Computed values

Pd3AgCuAu3In4 [P3m1] by DFT-r2SCAN → mean atomic volume 17.5 Å3/atom
Mg3ZnO4 [Cm], Li_Mg (site 1 of 3), 1-in-12 replacement by MS0 → net spin magnetisation per cell 0.999 μ_B, largest on-site spin moment 0.171 μ_B